Formula, Symmetry, System, Method, Remark, Result, experiment
MgBeSi2As3P, P1, -, r²SCAN, -, hole mass (harmonic mean over directions) 0.315 m_e; shear modulus (Hill average) 45.70 GPa; Young's modulus (Hill average) 114.6 GPa; energy of mixing from MgBeSi2As4 and MgBeSi2P4 in the I-4 structure 2.922 meV/atom; Poisson's ratio (Hill average) 0.254; longitudinal speed of sound in a polycrystal 6.297 km/s, -
Eu2Zn4SiGe3, "Amm2, orthorhombic", -, GGA-PBEsol, doubtful: the cell and its end members may not have kept one structure, energy of mixing from EuZn2Si2 and EuZn2Ge2 in the I4/mmm structure 2.189 meV/atom, -
MgTi2Pt2, P4/mbm, "(100) surface, 11.3 Å film", r²SCAN, -, calculated band gap 0.00 eV, -
alpha-Cu3V2O8, -, "Cr_Cu defect (4-fold site), site fraction 1/6", HSE, -, substitution energy -2.59 eV, -
LaSc2In3, "P4/mmm, tetragonal", "(101) facet, 10.3-Å-thick slab", r2SCAN+SOC, -, surface energy 1.10 J/m², -
LiSr2RuO6, "I4/m, tetragonal", "(100) facet, 5.4-Å-thick slab", DFT-LDA, -, largest spin moment on one atom 0.845 μB, -
Hg4ZnSe2Te3, "R3m, rhombohedral", "(11-20) facet, 4.4-Å-thick slab", HISS, -, calculated smallest direct gap 2.347 eV, -
TaRhZn2, "P4mm, tetragonal", -, r²SCAN, -, lattice constant a 2.985 Å; lattice constant c 6.628 Å, -
LiInPb2O6, "R3, rhombohedral", "neutral In_Pb defect (site 2 of 2), 30-atom host supercell", r2SCAN+rVV10, -, net spin moment of the cell 1 μB; largest spin moment on one atom 0.124 μB, -
rhombohedral In2O3, -, "Cu_In defect, with 25% copper", HSE, -, calculated widest gap near the Fermi level 2.260 eV; calculated gap between filled and empty levels 2.260 eV; net spin moment of the cell 2 μB; largest spin moment on one atom 1.096 μB, "undoped In2O3 (corundum (α), R-3c): optical gap 3.7 eV"
In3AlAs4, "Cm, monoclinic", "Ti_Al defect (site 2 of 2), site fraction 1/6", GGA-PBEsol, -, substitution energy 0.64 eV, -
CoCuSnBi, "P3m1, trigonal", "(11-20) facet, 4.1-Å-thick slab", BEEF-vdW, doubtful: it includes the strain energy of another functional's geometry, surface energy 0.66 J/m², -